First-principles data

Task: estimate the RPBE result for interstitial B at the Σ3 (111)[1-10] symmetric tilt grain boundary in CsCl-type RuAl (one solute atom per 0.62 nm²) (remark: not checked against measurements).
Answer: segregation energy of the most favorable segregation site, with respect to an interstitial site in bulk RuAl (negative for binding) -0.11 eV